Simulation summary

amorphous MoO3 with 4.1 OH/nm² (model of the native oxide on Mo), reaction [C6H5N]H* + Hf(NMe2)4 → [C6H5N]Hf(NMe2)3* + HNMe2 (Hf(NMe2)4 = tetrakis(dimethylamido)hafnium) at a full inhibitor layer of aniline (bound by aniline + OH* → C6H6N* + H2O; 2.7 per nm²), less one molecule per cell,, supercell area of 1.46 nm² / HSE06-D3(BJ)//r²SCAN+rVV10 (remark: not checked against measurements; a higher saddle may lie on the way; a structure isn't fully relaxed; from a constrained structure, not a true saddle; its electronic state is in doubt; one patch of a glass that a learned potential made) / transition-state energy (relative to the separated reactants) -0.78 eV / activation barrier (from the adsorbed state) 1.14 eV
OH-terminated amorphous SiO2 (4.1 OH nm⁻²), reaction [C2H2N3]* + Ru(EtCp)2 → EtCp* + [C2H2N3]Ru(EtCp) (Ru(EtCp)2 = bis(ethylcyclopentadienyl)ruthenium) at a full inhibitor layer of 1,2,4-triazole (bound by triazole + OH* → C2H2N3* + H2O; 3.4 per nm²), less one molecule per cell,, supercell area of 1.45 nm² / HSE06-D3(BJ)//r²SCAN+rVV10 (remark: not checked against measurements; a higher saddle may lie on the way; from a constrained structure, not a true saddle; one patch of a glass that a learned potential made; the slab has a lower form) / transition-state energy (relative to the separated reactants) 2.82 eV / activation barrier (from the adsorbed state) 3.81 eV
bare Ru(0001) surface, reaction Ru(chd)(CO)3 → C9H7O3Ru* + H* (by C-H scission; Ru(chd)(CO)3 = tricarbonyl(1,3-cyclohexadiene)ruthenium) at a full inhibitor layer of acetic acid (bound by AcOH → C2H3O2* + ½ H2; 7.6 per nm²), supercell area of 1.57 nm² / optB88-vdW//r²SCAN+rVV10 (remark: not checked against measurements; a surface atom is drawn up, over an unknown barrier; from a constrained structure, not a true saddle; the inhibitors move aside, over an unknown barrier) / transition-state energy (relative to the separated reactants) 5.13 eV / activation barrier (from the adsorbed state) 5.72 eV / shift of the transition-state energy by the inhibitor (inhibited less uninhibited surface, each at its best site) 7.27 eV
amorphous HfO2 with 6.7 OH per nm², reaction Ru(tmm)(CO)3 → Ru(tmm)(CO)2* + CO (Ru(tmm)(CO)3 = tricarbonyl(trimethylenemethane)ruthenium) at a full inhibitor layer of butylphosphonic acid (bound by BuPO3H2 + OH* → PC4H10O3* + H2O; 3.3 per nm²), less one molecule per cell,, 1.19 nm² cell / rev-vdW-DF2//r²SCAN+rVV10 (remark: not checked against measurements; an unconfirmed saddle; one patch of a glass that a learned potential made) / transition-state energy (relative to the separated reactants) 1.42 eV / activation barrier (from the adsorbed state) 2.18 eV / shift of the transition-state energy by the inhibitor (inhibited less uninhibited surface, each at its best site) 0.53 eV
OH-terminated amorphous Al2O3 (7.2 OH nm⁻²), reaction MoCl5 → MoCl4* + Cl* at a full inhibitor layer of ethanethiol (bound by EtSH + OH* → C2H5S* + H2O; 4.5 per nm²), supercell area of 1.11 nm² / optB88-vdW//r²SCAN+rVV10 (remark: not checked against measurements; from a constrained structure, not a true saddle; one patch of a glass that a learned potential made; the slab has a lower form) / transition-state energy (relative to the separated reactants) 0.94 eV / activation barrier (from the adsorbed state) 2.21 eV / shift of the transition-state energy by the inhibitor (inhibited less uninhibited surface, each at its best site) 2.52 eV
bare W(110) surface, reaction Ta(NMe2)5 → Ta(NMe2)4* + NMe2* (Ta(NMe2)5 = pentakis(dimethylamido)tantalum) at a full inhibitor layer of (dimethylamino)trimethylsilane (bound by SiMe3(NMe2) → SiC5H14N* + ½ H2; 2.0 per nm²), less one molecule per cell,, supercell area of 1.48 nm² / r²SCAN+rVV10 (remark: not checked against measurements; the top may be a constrained point on the way into the layer) / transition-state energy (relative to the separated reactants) -0.28 eV / shift of the transition-state energy by the inhibitor (inhibited less uninhibited surface, each at its best site) 2.27 eV
amorphous Si3N4 surface with 4.3 NH2 nm⁻² and 4.3 NH nm⁻², reaction [C4H11N]* + HfCl4 → [C4H11N]·HfCl4 at a full inhibitor layer of butylamine (bound by BuNH2 → C4H11N*; 1.7 per nm²), less one molecule per cell,, supercell area of 1.16 nm² / rev-vdW-DF2//r²SCAN+rVV10 (remark: not checked against measurements; its edge-sharing tetrahedra may be unusually reactive; one patch of a glass that a learned potential made; the reference layer relaxed to a lower form; the slab has a lower form) / transition-state energy (relative to the separated reactants) -0.23 eV / activation barrier (from the adsorbed state) 2.21 eV / reaction energy (from the separated reactants to the adsorbed products) -0.40 eV / reaction energy (from the separated reactants to the separated products) 0.66 eV
hydroxylated m-ZrO2(-111) surface (4.5 bridging OH/nm²), reaction [C2H3O2]* + Ru(tmm)(CO)3 → [C2H3O2]Ru(tmm)(CO)2* + CO (Ru(tmm)(CO)3 = tricarbonyl(trimethylenemethane)ruthenium) at a full inhibitor layer of acetic acid (bound by AcOH + OH* → C2H3O2* + H2O; 4.5 per nm²), less one molecule per cell,, supercell area of 1.33 nm² / optB88-vdW//r²SCAN+rVV10 (remark: not checked against measurements; an unconfirmed saddle) / transition-state energy (relative to the separated reactants) 0.93 eV / activation barrier (from the adsorbed state) 1.97 eV
OH-terminated amorphous TiO2 (4.1 OH nm⁻²), reaction O-[C5H13O2Si]* + HfCl4 → O-HfCl3* + [C5H13O2Si]Cl* at a full inhibitor layer of trimethoxy(propyl)silane (bound by Si(nPr)(OMe)3 + H* → SiC5H13O2* + CH4O; 2.0 per nm²), less one molecule per cell,, supercell area of 1.46 nm² / r²SCAN+rVV10 (remark: not checked against measurements; one patch of a glass that a learned potential made) / transition-state energy (relative to the separated reactants) -0.36 eV / activation barrier (from the adsorbed state) 1.46 eV
bare TiN(100), reaction [C4H9O3P]H* + MoO2Cl2 → [C4H9O3P]MoOCl2(OH)* at a full inhibitor layer of butylphosphonic acid (bound by BuPO3H2 → PC4H10O3* + ½ H2; 5.6 per nm²), 1.78 nm² cell / r²SCAN+rVV10 (remark: not checked against measurements; a higher saddle may lie on the way) / transition-state energy (relative to the separated reactants) 1.78 eV / activation barrier (from the adsorbed state) 2.30 eV
bare Cu(111) surface, reaction Ru(dmbd)(CO)3 → Ru(dmbd)(CO)2* + CO* (Ru(dmbd)(CO)3 = tricarbonyl(2,3-dimethylbutadiene)ruthenium) at a full inhibitor layer of acetic acid (bound by AcOH → C2H3O2* + ½ H2; 6.7 per nm²), less one molecule per cell,, supercell area of 1.48 nm² / r²SCAN+rVV10 (remark: not checked against measurements; a higher saddle may lie on the way; a surface atom is drawn up, over an unknown barrier; an unconfirmed saddle) / transition-state energy (relative to the separated reactants) 1.87 eV / activation barrier (from the adsorbed state) 2.50 eV
bare Mo(110) surface, reaction SiH2(NEt2)2 → C8H21N2Si* + H* (by C-H scission; SiH2(NEt2)2 = bis(diethylamino)silane) at a full inhibitor layer of (dimethylamino)trimethylsilane (bound by SiMe3(NMe2) → SiC5H14N* + ½ H2; 2.0 per nm²), supercell area of 1.54 nm² / r²SCAN+rVV10 (remark: not checked against measurements; the inhibitors move aside, over an unknown barrier) / transition-state energy (relative to the separated reactants) 0.55 eV / activation barrier (from the adsorbed state) 1.14 eV / shift of the transition-state energy by the inhibitor (inhibited less uninhibited surface, each at its best site) 3.50 eV / reaction energy (from the separated reactants to the adsorbed products) -0.75 eV